Mg6Rh2Ag (P42/mnm, tetragonal)
functional: DFT (r2SCAN)
electronic density of states at the Fermi level N(EF): 0.41 per eV per atom

LaNbGa (P4/nmm)
functional: DFT (r2SCAN)
electronic density of states at the Fermi level N(EF): 0.56 per eV per atom